First-principles data

the gas-phase protolysis Ta(CH3O)3F2 + CH3OH → Ta(CH3O)4F + HF by PBE0-D3(BJ)//ωB97X-D3(BJ) (remark: the same calculation in ωB97M-V missed its lab check on activation energies; the saddle lies below the separated products; a lower saddle may exist) => enthalpy of activation at 298 K (singlet pathway, from separated reactants) 4.0 kJ mol⁻¹
C interstitial near the interface of SiO$_{2}$ on the (0001) and (000-1) faces of 4H-SiC, model 3, 5.0 Å into the amorphous SiO2 from interface 2, the C face, (000-1), of 4H-SiC against SiO2, bonded to 1 O + 1 Si at charge +2, bonded to 1 O + 2 Si at charge -2, Fermi level at the VBM of 4H-SiC, against graphite by r²SCAN (remark: one site in one model; includes a wider rearrangement of the stack; not checked against measurements) => formation energy of the defect with charge q = +1 4.55 eV, formation energy of the defect with charge q = 0 4.22 eV, formation energy of the defect with charge q = -1 7.25 eV